At the DFT-PBE level, the (0 1 0) surface of gallium aluminum arsenide Ga2AlAs3 [Imm2, no. 44] (18.3 Å thick film) shows an average nearest-neighbor distance of 2.475 Å, a slab thickness between the outermost nuclei of 16.70 Å and a separation of the closest pair of atoms of 2.454 Å.

According to DFT-PBE, the (1 0 0) surface of Al4 As2 Ga1 P3 [Imm2, no. 44] (7.9 Å thick film) has an average nearest-neighbor distance of 2.373 Å, a slab thickness between the outermost nuclei of 6.611 Å and a separation of the closest pair of atoms of 2.335 Å.

According to DFT-PBE, the (0 0 1) surface of tantalum niobium carbide Ta2NbC3 [Immm, no. 71] (9.5 Å thick film) has an average nearest-neighbor distance of 2.173 Å, a slab thickness between the outermost nuclei of 7.956 Å and a separation of the closest pair of atoms of 2.099 Å.

According to DFT-PBE, the (1 0 0) surface of Sn [Imma, no. 74] (14.4 Å thick film) has an average nearest-neighbor distance of 3.035 Å, a slab thickness between the outermost nuclei of 11.27 Å and a separation of the closest pair of atoms of 3.026 Å.

According to DFT-PBEsol, the (1 1 0) surface of L10 CoPt (7.5 Å thick film) has an average nearest-neighbor distance of 2.539 Å, a slab thickness between the outermost nuclei of 5.614 Å and a separation of the closest pair of atoms of 2.521 Å.

At the DFT-PBE level, the (0 0 1) surface of tantalum molybdenum oxide TaMoO4 [P21/c, no. 14] (7.4 Å thick film) shows an average nearest-neighbor distance of 1.955 Å, a slab thickness between the outermost nuclei of 7.631 Å and a separation of the closest pair of atoms of 1.895 Å.

According to DFT (LDA), the (11-20) surface of ordered ZnS0.75Se0.25 [P3m1, no. 156] (5.7 Å thick film) has an average nearest-neighbor distance of 2.261 Å, a slab thickness between the outermost nuclei of 4.290 Å and a separation of the closest pair of atoms of 2.217 Å.

According to DFT-PBE, the (10-10) surface of wurtzite AlAs [P63mc, no. 186] (10.5 Å thick film) has an average nearest-neighbor distance of 2.444 Å, a slab thickness between the outermost nuclei of 8.694 Å and a separation of the closest pair of atoms of 2.378 Å.

According to PBE+D3(BJ), a 2D slab of S1 Sb4 Se2 Te3 [Cm, no. 8] (1-layer) has an average nearest-neighbor distance of 2.891 Å, a distance between the outermost atomic planes of 7.059 Å, a unit-cell parameter a of 4.103 Å and a lattice parameter b of 7.109 Å.

At the DFT-PBEsol level, the (1 1 0) surface of silver cadmium antimonide AgCdSb [F-43m, no. 216] (4.6 Å thick film) shows an average nearest-neighbor distance of 2.735 Å, a slab thickness between the outermost nuclei of 2.576 Å and a separation of the closest pair of atoms of 2.698 Å.

At the DFT-PBEsol level, the (0 0 1) surface of Pd [Fm-3m, no. 225] (17.4 Å thick film) shows an average nearest-neighbor distance of 2.728 Å, a slab thickness between the outermost nuclei of 15.43 Å and a separation of the closest pair of atoms of 2.717 Å.

According to DFT-PBE, the (1 1 0) surface of Mo-Ru compound MoRu [Pm-3m, no. 221] (13.2 Å thick film) (remark: doubtful: the cells may differ in a second way, such as a distortion that only some of them made, so their differences needn't come from the stated change) has an average nearest-neighbor distance of 2.711 Å, a slab thickness between the outermost nuclei of 11.92 Å and a separation of the closest pair of atoms of 2.695 Å.

According to DFT-PBE, the (11-20) surface of ordered In0.5Al0.5Sb [R3m, no. 160] (6.8 Å thick film) has an average nearest-neighbor distance of 2.735 Å, a slab thickness between the outermost nuclei of 5.255 Å and a separation of the closest pair of atoms of 2.679 Å.

At the DFT-PBEsol level, the (11-20) surface of Mg2 S3 Se2 Zn3 [R3m, no. 160] (3.9 Å thick film) shows an average nearest-neighbor distance of 2.318 Å, a slab thickness between the outermost nuclei of 2.777 Å and a separation of the closest pair of atoms of 2.236 Å.

At the DFT-PBE level, the (001) surface of TiGeSi [C2/c] (6.5 Å film) shows an average nearest-neighbor distance of 2.568 Å, a slab thickness between the outermost nuclei of 4.771 Å and a separation of the closest pair of atoms of 2.459 Å.

According to DFT-PBE, the (10-10) surface of 6H-ZnS [P63mc] (7.8 Å film) has an average nearest-neighbor distance of 2.237 Å, a slab thickness between the outermost nuclei of 7.165 Å and a separation of the closest pair of atoms of 2.097 Å.

According to DFT-PBE, the (0 1 0) surface of cobalt phosphide CoP2 [P21/c, no. 14] (8.3 Å thick film) has an average nearest-neighbor distance of 2.172 Å, a slab thickness between the outermost nuclei of 7.069 Å and a separation of the closest pair of atoms of 2.112 Å.

At the DFT-PBE level, the (11-20) surface of C3 Ge1 Sn4 [R3m, no. 160] (7.5 Å thick film) shows an average nearest-neighbor distance of 2.227 Å, a slab thickness between the outermost nuclei of 7.443 Å and a separation of the closest pair of atoms of 2.126 Å.

At the DFT-PBE level, a (100)-oriented slab of iridium silicide IrSi (approximately 8 Å thick, with C on the outermost Si sites) shows an average nearest-neighbor distance of 2.203 Å, a distance between the outermost atomic planes of 6.410 Å and a substituent–host nearest-neighbor distance in the film of 1.989 Å.

At the DFT-PBEsol level, the (1 0 0) surface of aluminum tantalum oxide AlTaO4 [C2/m, no. 12] (17.4 Å thick film) shows an average nearest-neighbor distance of 1.868 Å, a slab thickness between the outermost nuclei of 16.05 Å and a separation of the closest pair of atoms of 1.801 Å.

At the DFT-PBE level, the (1 0 0) surface of theta-Al2Cu (12.2 Å thick film) shows an average nearest-neighbor distance of 2.515 Å and a slab thickness between the outermost nuclei of 10.69 Å.

According to DFT-PBEsol, the (110) surface of γ-TiAl [P4/mmm] (9.9 Å film) has an average nearest-neighbor distance of 2.763 Å, a slab thickness between the outermost nuclei of 7.844 Å and a separation of the closest pair of atoms of 2.751 Å.

At the DFT-PBEsol level, the (11-20) surface of Cd-Pb compound CdPb [R-3m, no. 166] (11.8 Å thick film) shows an average nearest-neighbor distance of 3.133 Å, a slab thickness between the outermost nuclei of 10.15 Å and a separation of the closest pair of atoms of 3.038 Å.

According to DFT-PBEsol, the (001) surface of rock-salt PbTe [Fm-3m] (19.3 Å film) has an average nearest-neighbor distance of 3.096 Å, a slab thickness between the outermost nuclei of 16.18 Å and a separation of the closest pair of atoms of 3.044 Å.

According to DFT-PBE, the (1 0 0) surface of barium copper nickel arsenide BaCuNiAs2 [I-4m2, no. 119] (8.4 Å thick film) has an average nearest-neighbor distance of 2.547 Å, a slab thickness between the outermost nuclei of 6.838 Å and a separation of the closest pair of atoms of 2.307 Å.

According to DFT-PBEsol, the (1 1 0) surface of iron cobalt nickel boride FeCo2NiB2 [Fmm2, no. 42] (7.2 Å thick film) has an average nearest-neighbor distance of 2.022 Å, a slab thickness between the outermost nuclei of 6.188 Å and a separation of the closest pair of atoms of 1.935 Å.

At the DFT-PBE level, the (11-20) surface of ordered Sc0.5Al0.5N [P3m1, no. 156] (5.0 Å thick film) shows an average nearest-neighbor distance of 1.900 Å, a slab thickness between the outermost nuclei of 3.484 Å and a separation of the closest pair of atoms of 1.820 Å.

According to DFT-PBE, the (1 0 1) surface of Ta-Co compound Ta2Co [I4/mcm, no. 140] (9.7 Å thick film) has an average nearest-neighbor distance of 2.516 Å, a slab thickness between the outermost nuclei of 8.071 Å and a separation of the closest pair of atoms of 2.412 Å.

According to DFT-r2SCAN, the (11-20) surface of Pt-Au compound PtAu [P-6m2, no. 187] (7.0 Å thick film) has an average nearest-neighbor distance of 2.664 Å, a slab thickness between the outermost nuclei of 5.718 Å and a separation of the closest pair of atoms of 2.564 Å.

At the PBE+D3(BJ) level, a sheet of Hg3AsSe4I [P63mc] (2 layers) shows an average nearest-neighbor distance of 2.579 Å, a distance between the outermost atomic planes of 8.531 Å and a mean interlayer distance of 5.028 Å.

At the DFT-PBE level, the (0 0 1) surface of rock-salt InTe (9.4 Å thick film) shows an average nearest-neighbor distance of 3.111 Å, a slab thickness between the outermost nuclei of 6.644 Å and a separation of the closest pair of atoms of 3.085 Å.

At the rVV10 level, a sheet of GeSb2Se2Te2 [R3m] (1 layer) shows an average nearest-neighbor distance of 2.908 Å, a distance between the outermost atomic planes of 11.02 Å and a unit-cell parameter a of 4.176 Å.